Computed values

crystal & theory & remark & reaction energy at infinite separation of the adsorbed species [eV] \\
\hline
the reaction N2H4* → 2 NH2* on W(110) & r2SCAN+rVV10//rev-vdW-DF2 & not checked against measurements & -2.91 \\